HSE06 on r²SCAN geometries predicts that an O atom (bonded to 3 In; 3.48 Å from the defect) at an O vacancy (charge +2; the missing O was bonded to 2 In, 1 Ga and 1 Zn; nearest metals Ga at 2.1 Å, In at 2.4 Å, In at 2.5 Å, Zn at 2.7 Å and In at 3.0 Å) in amorphous In-Ga-Zn-O (In:Ga:Zn = 4:2:3) (remark: such values missed their lab check; a learned potential made the glass) has a nuclear quadrupole coupling constant C_Q of ¹⁷O of 5.87 MHz.
HSE06 on r²SCAN geometries predicts that an O atom (bonded to 1 In and 3 Zn at 1.92 to 2.20 Å) in amorphous In-Ga-Zn-O (In:Ga:Zn = 1:3:2) (quenched structure 1, no defects) (remark: such values missed their lab check; a learned potential made the glass) has a nuclear quadrupole coupling constant C_Q of ¹⁷O of 2.28 MHz.